Within vdW-DF, Ni2AgCuIn2 [P3m1] is found to have a calculated electronic band gap of 0.0 eV.

Within M08-HX, trigonal GaBP$_{2}$ [P3m1, trigonal] (-0.8% biaxial strain parallel to (11-20)) is found to have a calculated electronic band gap of 2.8 eV.

VNi2Te6 [C2/m] was studied in vdW-DF2, where its calculated electronic band gap equals 0.0 eV.

tetragonal Al$_{4}$Fe$_{2}$IrRh [P4/mmm, tetragonal] was studied in PBEsol+DMFT, where its calculated electronic band gap equals 0.0 eV.

tetragonal PICl$_{6}$ [P-42$_{1}$m, tetragonal] was studied in HSE06+D3, where its calculated electronic band gap equals 3.4 eV.

Within rVV10, C5H4N2O3Te2 [P-1] (remark: doubtful: the cell isn't fully relaxed) is found to have a calculated electronic band gap of 1.6 eV.

monoclinic TiSn$_{3}$S$_{4}$Te$_{4}$ [C2, monoclinic] was studied in BEEF-vdW, where its calculated electronic band gap equals 0.0 eV.

rhombohedral GeRhF$_{6}$ [R-3, rhombohedral] was studied in LDA, where its calculated electronic band gap equals 0.0 eV.

Within rSCAN, trigonal CoAg$_{2}$Cu$_{3}$Sn$_{6}$ [P3m1, trigonal] is found to have a calculated electronic band gap of 0.0 eV.

C20H20S2 [P-1] was studied in evGW0@r2SCAN, where its calculated electronic band gap equals 4.8 eV.

monoclinic Sr$_{2}$FeNbO$_{6}$ [C2/m, monoclinic] was studied in AM05+U+SOC (remark: not the ground state), where its calculated electronic band gap equals 1.5 eV. Experiment gives Sr2FeNbO6 (cubic double perovskite, Fm-3m) a band gap of 2.06 eV.

tetragonal BaIn$_{6}$Al$_{2}$ [P4/mmm, tetragonal] was studied in HSE03+SOC, where its calculated electronic band gap equals 0.0 eV.

Within GW (G0W0 from r2SCAN), rhombohedral CdZn$_{6}$Se$_{7}$ [R3m, rhombohedral] is found to have a calculated electronic band gap of 2.0 eV.

hexagonal MnPtAl [P6$_{3}$/mmc, hexagonal] was studied in HSE06, where its calculated electronic band gap equals 0.0 eV.

Within HSE06+D3(BJ), 1T-NbS$_{2}$ [P-3m1, trigonal] (-0.5% axial strain in the [0001] direction) is found to have a calculated electronic band gap of 0.0 eV. As measured, unstrained NbS2 (phase not stated) has a band gap of 0 eV (a metal, no gap).

Zr2Pd2InP [I-42d] was studied in rMGGAC, where its calculated electronic band gap equals 0.4 eV.